DFT results

The etch step (*AsH)(*Cl)InCl2 → the surface without it + InCl3(g) (InCl3 leaving; once the site has reacted with 3 HCl) on bare InAs(110) (1.57 nm² cell) was studied in r²SCAN+rVV10 (remark: it's only for a move to another site; the saddle may be that of another motion), where its indium-arsenic distance in the transition-state geometry, for the bond that breaks equals 2.86 Å, its chlorine-indium distance in the transition-state geometry, for the bond that breaks equals 3.58 Å and its lower bound on the magnitude of the transition-state imaginary frequency equals 49 cm⁻¹.